- monoclinic Cr2SiOSe4 in C2/m: r²SCAN+rVV10 theoretical VBM–CBM gap 0.78 eV
- monoclinic Y2BiO5 in P21/c: r²SCAN+rVV10 theoretical VBM–CBM gap 1.20 eV
- tetragonal Mn2TiO6 in P42/mnm: hybrid DFT (HSE06) theoretical VBM–CBM gap 1.95 eV
- orthorhombic ordered Cs0.5K0.5P in P212121: hybrid DFT (HSE06) theoretical VBM–CBM gap 1.45 eV
- Ca3Sc2Si3O12 in Ia-3d: DD-r²SCANH theoretical VBM–CBM gap 7.64 eV
- tetragonal Li22Cu4O13 in I4/m: hybrid DFT (HSE06) theoretical VBM–CBM gap 3.90 eV
- calcium ferrite-type MgAl2O4 in Pnma: DFT (r2SCAN) theoretical VBM–CBM gap 6.24 eV
- orthorhombic Sr3MnO4 in Pmmm: hybrid DFT (HSE06) theoretical VBM–CBM gap 0.00 eV
- monoclinic LiMg2Si4N7 in P21: GW (G0W0 from r²SCAN) theoretical VBM–CBM gap 6.35 eV
- tungstenite (WS2) in P63/mmc: hybrid DFT (HSE06) theoretical VBM–CBM gap 1.60 eV; vs observed: band gap 1.4 eV (bulk, indirect)
- triclinic Co2Sc2Se5 in P-1: r²SCAN+rVV10 theoretical VBM–CBM gap 0.34 eV
- orthorhombic LiYVO4 in Cmcm: hybrid DFT (HSE06) theoretical VBM–CBM gap 2.99 eV